Simulation summary

Mn3Co6Ga2Ge (#164) by GGA-PBE -> electronic DOS in a window of about ±0.4 eV centered on the Fermi energy 0.477 states/eV per atom, maximum site-projected spin moment 2.676 μ_B
WMo2TiSe8 (P-6m2) by GGA-PBE -> electronic DOS in a window of about ±0.4 eV centered on the Fermi energy 0.177 states/eV per atom